PtAl (P213), Pt vacancy by PBEsol + defect scattering theory (remark: not checked against measurements; only the initial slope, as a whole at.% may add far less; spin-orbit coupling would change it) -> residual resistivity in the dilute limit 38.6 μΩ cm per at.%
the reaction MoCl4* → MoCl3* + Cl* on Mo(110) precovered with 5.3 Cl per nm², 1.12 nm² cell by harmonic transition-state theory on optB88-vdW//rev-vdW-DF2 (remark: the same calculation in rev-vdW-DF2 missed its lab check on clean surfaces' barriers; the layer rearranges into a higher form than its reference, and a lower one may exist; may be too fast, as any rise to the separated fragments isn't counted; further bonds break past the saddle) -> log10 of the reaction probability per collision from the gas (300 °C, if the layer doesn't block it) 0.0
amorphous Al2O3 with 7.2 OH per nm², reaction O-[C3H9Si]* + MoO2Cl2 → O-MoOCl2(O[C3H9Si])* at a full inhibitor layer of (diethylamino)trimethylsilane (bound by SiMe3(NEt2) + H* → SiC3H9* + C4H11N; 2.7 per nm²), 1.11 nm² cell, gas at 10 Pa by transition-state theory on optB88-vdW//r2SCAN+rVV10 (remark: not checked against measurements; one patch of a glass that a learned potential made; the product can fall back, so it assumes a further step that takes 1 s; the slab has a lower form; with estimated vibrations) -> log10 of the net rate per site in s⁻¹, ignoring competing reactions (250 °C) -9.1, log10 of the net rate per site in s⁻¹, ignoring competing reactions (400 °C) -10.2, log10 of the net rate per site in s⁻¹, ignoring competing reactions (550 °C) -10.9
bare Ru(0001), reaction Ta(NtBu)(NMe2)3 → C10H26N4Ta* + H* (by C-H scission; Ta(NtBu)(NMe2)3 = (tert-butylimido)tris(dimethylamido)tantalum) at a full inhibitor layer of aniline (bound by aniline → C6H6N* + ½ H2; 1.9 per nm²), 1.57 nm² cell, gas at 10 Pa by transition-state theory on rev-vdW-DF2//r2SCAN+rVV10 (remark: not checked against measurements; with estimated vibrations) -> Arrhenius activation energy of the reaction from the adsorbed state (250 °C) 0.51 eV, log10 of the rate constant of the reaction from the adsorbed state in s⁻¹ (250 °C) 3.9, log10 of the reverse rate constant in s⁻¹ (250 °C) 6.9, log10 of the reaction probability per collision (250 °C) -7.9